Computed values

Within SevenNet-l3i5 (machine-learned potential), Hf4Ta4MnFe7 in P-43m, #215 is found to have a vL (polycrystal) of 4.223 km s⁻¹, a shear sound speed (polycrystalline) of 1.508 km s⁻¹ and a θD from the mean sound velocity of 207.7 K.
Within MACE-MPA-0 (machine-learned potential), MgLa3Fe in Pm-3m, #221 is found to have a vL (polycrystal) of 3.518 km s⁻¹, a shear sound speed (polycrystalline) of 1.753 km s⁻¹ and a θD from the mean sound velocity of 186.2 K.
Within MACE-MPA-0 (machine-learned potential), TiPt4Cu in F-43m, #216 (on the lattice of TiCo4Cu) is found to have a vL (polycrystal) of 7.254 km s⁻¹, a shear sound speed (polycrystalline) of 3.119 km s⁻¹ and a θD from the mean sound velocity of 457.1 K.
Within DFT-PBEsol, gadolinium dicarbide in C2/m, #12 is found to have a vL (polycrystal) of 4.701 km s⁻¹, a shear sound speed (polycrystalline) of 2.402 km s⁻¹ and a θD from the mean sound velocity of 339.1 K.